Computed values

Crystal	Case	Functional	Remark	Mixing enthalpy ΔH_mix with respect to Mo2SeS3 and Mo2TeS3 in the same 2D structure [meV/atom]
ordered MoTe0.25Se0.25S1.5	ultrathin sheet	SCAN	doubtful: it includes the strain energy of another functional's geometry	1.125